{"compound": "tetragonal MgLa3N3", "space_group": "P4/mmm, No. 123", "method": "HSE06", "calculated band-gap energy [eV]": 0.00}
{"compound": "orthorhombic In2ScS4", "space_group": "Imma, No. 74", "method": "HSE06", "calculated band-gap energy [eV]": 0.00}